## cyclo[C(C(CH)(CH$_3$))CCHC(CH$_3$)(O)CHCH]* on Ru(10$\bar{1}$1)
optB88-vdW//rev-vdW-DF2 results
remark: the same calculation in rev-vdW-DF2 missed its lab check
formation energy E$_f$ with respect to gaseous CH$_4$, H$_2$O and H$_2$: 7.38 eV